[DFT-PBEsol] Pb₃GeS₃Se in R3m: lowest optical phonon at the zone centre (negative if imaginary) = -59.31 cm⁻¹
[DFT-PBEsol] NiSc₂Mg₂ in I4/mmm, +1% biaxial strain parallel to (001): lowest optical phonon at the zone centre (negative if imaginary) = 115.4 cm⁻¹
[PET-OMat-S (machine-learned potential)] PdPtCo₂Si₂ in P4mm, +2.25% strain along [110], no Poisson relaxation: lowest optical phonon at the zone centre (negative if imaginary) = 77.37 cm⁻¹
[DFT-PBEsol] ZrBa₂Li₂S₅ in C2/m, (001) in-plane biaxial strain of +1%, no out-of-plane cell relaxation: lowest optical phonon at the zone centre (negative if imaginary) = 23.87 cm⁻¹
[rVV10] Pt₂TiS₂Se₄ in P3m1, at the lattice parameters of HfPt₂S₂Se₄: lowest optical phonon at the zone centre (negative if imaginary) = 20.47 cm⁻¹
[DFT-PBEsol] Ag₂SrBaS₂Se in Cm, external pressure of 3 GPa: lowest optical phonon at the zone centre (negative if imaginary) = 59.56 cm⁻¹
[MACE-MPA-0+D3(BJ) (machine-learned potential)] Ca2C3 in Pnnm: lowest optical phonon at the zone centre (negative if imaginary) = -56.75 cm⁻¹
[N12] GaPtRh₂ in P4/mmm: lowest optical phonon at the zone centre (negative if imaginary) = 104.1 cm⁻¹
[DFT-r2SCAN] PdY in Cmcm: lowest optical phonon at the zone centre (negative if imaginary) = 91.79 cm⁻¹
[PET-OMat-S (machine-learned potential)] ScHf₂N in P6₃/mmc, at the lattice parameters of Hf₂InN: lowest optical phonon at the zone centre (negative if imaginary) = 39.01 cm⁻¹
[MACE-MPA-0 (machine-learned potential)] Pb₂In₂KCs in P4mm, [100], [001] shear strain component = +2.25%: lowest optical phonon at the zone centre (negative if imaginary) = 36.68 cm⁻¹
[DFT-PBEsol] platinum digermanide (PtGe₂) in Fm-3m: lowest optical phonon at the zone centre (negative if imaginary) = 164.6 cm⁻¹, electrons' mean free path at 300 K = 6.161 nm
[rVV10] Sc₄Se₃SCl₄ in Fmm2, -2% biaxial strain parallel to (001): lowest optical phonon at the zone centre (negative if imaginary) = 78.17 cm⁻¹
[r²SCAN+D3(BJ)] mercurous iodide (HgI) in I4/mmm: lowest optical phonon at the zone centre (negative if imaginary) = 18.51 cm⁻¹
[rVV10] Mo₂S₂SeTe in Cm, (100) in-plane biaxial strain of +2%, no out-of-plane cell relaxation: lowest optical phonon at the zone centre (negative if imaginary) = 98.55 cm⁻¹
[DFT-PBEsol] Rh₂LaB₂O in I4/mmm, [110], [001] shear strain component = +3%: lowest optical phonon at the zone centre (negative if imaginary) = 114.8 cm⁻¹